Calculated properties

Formula	Space group	System	Functional	Remark	Formation energy [eV/atom]
IrMn7	Fm-3m, #225	-	optB88-vdW	-	-0.01
Fe5Pt4Mn	P4/mmm, #123	-	BEEF-vdW	doubtful: it includes the strain energy of another functional's geometry	-0.11
In4Se5S3	Cm, #8	Cm order with 33% unlike pairs	rVV10	-	-0.40
Cd2CoSn	P63/mmc	-	SevenNet-l3i5 (machine-learned potential)	-	0.11
Sr4Ni3As	Pmm2	-	PBEsol	-	-0.29
La3Cu	P4/mmm	-	TM	doubtful: it includes the strain energy of another functional's geometry	0.00
Nb2V2C3	C2/m, #12	-	PBEsol	-	-0.65
WVTe4	Cmm2, #35	-	vdW-DF	doubtful: it includes the strain energy of another functional's geometry	0.00
FeCo3Pt	P2_1/m, #11	-	PET-OMat-S (machine-learned potential)	-	-0.05
CsAuHgTe2	Cmme, #67	-	r²SCAN	-	-0.57
Ru2PdSi2	P4/mbm, #127	-	PBEsol	-	-0.55
RuCoNiSi6	Imm2, #44	-	MACE-MPA-0 (machine-learned potential)	-	-0.40
Cs4Pd2Te3Se	Cmc2_1, #36	Cm order with 50% unlike pairs	MACE-MPA-0 (machine-learned potential)	-	-0.84
Hf3ZrP4	P3m1, #156	-	r²SCAN	-	-1.47
V4Mo3Ir	P4/mmm	-	PBEsol	-	-0.20
Mo3S2Se2Te2	P3m1, #156	-	LDA	doubtful: it includes the strain energy of another functional's geometry	-0.65
Pb2TeS	P4/mmm	-	PBEsol	-	-0.38
RbLi3Ga4H4	Pm, #6	-	PBEsol	-	-0.19
SiSe	Fm-3m, #225	-	LDA	-	-0.01
W2Mo2SeTe7	P3m1	-	rev-vdW-DF2	-	-0.20
Ca2CoO3Br	P4/nmm, #129	-	r²SCAN	doubtful: it includes the strain energy of another functional's geometry	-2.34
CF5NS2	P-1, #2	-	rev-vdW-DF2	-	-0.99
RbMoBr6	R-3m, #166	-	MACE-MPA-0 (machine-learned potential)	-	-0.99
BaSrCuAsO	Cm, #8	-	r2SCAN+D4	-	-1.60